Calculations on gallium impurity atoms dissolved in rhenium in P63/mmc with PBEsol on r²SCAN geometries (remark: the same calculation in r2SCAN missed its lab check on differences between solutes) yield an equilibrium activation energy of diffusion by vacancies, from its most stable site of 5.02 eV. Calculations on nickel impurity atoms dissolved in hafnium in P63/mmc with r2SCAN (remark: this method missed its lab check on differences between solutes) yield an equilibrium activation energy of diffusion by vacancies, from its most stable site of 3.14 eV. With optB86b-vdW on r²SCAN geometries, we obtain for dissolved Fe in Ta in Im-3m (remark: the same calculation in r2SCAN missed its lab check on differences between solutes) an equilibrium activation energy of diffusion by vacancies, from its most stable site of 4.38 eV. With optB86b-vdW on r²SCAN geometries, we obtain for titanium impurity atoms dissolved in gold in Fm-3m (remark: the same calculation in r2SCAN missed its lab check on differences between solutes; a moment differs between the k-meshes; this route is in doubt) an equilibrium activation energy of diffusion by vacancies, from its most stable site of 1.81 eV. With RPBE on r²SCAN geometries, we obtain for antimony impurity atoms dissolved in silver in Fm-3m (remark: the same calculation in r2SCAN missed its lab check on differences between solutes) an equilibrium activation energy of diffusion by vacancies, from its most stable site of 1.03 eV.